Within a mean-field microkinetic model on r²SCAN+rVV10//rev-vdW-DF2 (worse than guessing on published processes), thermal-mode ALD of Mo3Si, step 1 MoI4, step 2 SiHCl3, step 3 H2, on the Si-terminated Mo3Si(110) growth surface (doses: 10 Pa for 2 s then 100 Pa for 10 s then 100 Pa for 10 s, with 5 s purges) (remark: this model missed its lab check; growth from the precursor alone may be false; self-limited growth, off the film's composition) is found to have a net per-cycle Mo growth at 100 °C of 0.45 atoms/nm² and a net per-cycle Si growth at 100 °C of 0.32 atoms/nm². Within DLPNO-CCSD(T)/CBS//B3LYP-D4 plus ωB97M-V/SMD solvation, the aqueous cleavage of the Si-O bond of Si(OH)2F-OSiH3 (a cluster model of SiO2) by F⁻ (3 further explicit waters, etchant at 1 mol/L, associative path) (remark: this method missed its lab check; the change with temperature is unreliable) is found to have a log10 of the Eyring rate constant per bond (s⁻¹) at 80 °C and 1 M etchant of 1.5.